Calculated properties

1. matlockite-type YOCl: r²SCAN (remark: without LO-TO splitting) ω_max(Γ) 524 1/cm